Simulation summary

When ordered Cd0.8Hg0.2S in #160 is calculated with GGA-PBEsol, the heat of formation is -0.53 eV per atom.
When ordered Cd0.25Hg0.25Zn0.5S in #156 is calculated with GGA-PBEsol, the heat of formation is -0.57 eV per atom.
When ScInO3 in #155 is calculated with GGA-PBEsol, the heat of formation is -2.59 eV per atom.
We ran rSCAN on WTaS4 in #187 (remark: doubtful: it includes the strain energy of another functional's geometry) and found that its heat of formation is -1.06 eV per atom.
We ran GGA-PBEsol on NbV2MoO6 in R3 (remark: doubtful) and found that its heat of formation is -2.21 eV per atom.
We ran rSCAN on NbZrPb2O6 in #99 (remark: doubtful: it includes the strain energy of another functional's geometry) and found that its heat of formation is -2.44 eV per atom.
We ran LAK on lanthanum scandate in #156 (remark: doubtful: it includes the strain energy of another functional's geometry) and found that its heat of formation is -3.67 eV per atom.
We ran r²SCAN on IrCoNi2Si4 in Pm (remark: doubtful: it includes the strain energy of another functional's geometry) and found that its heat of formation is -0.53 eV per atom.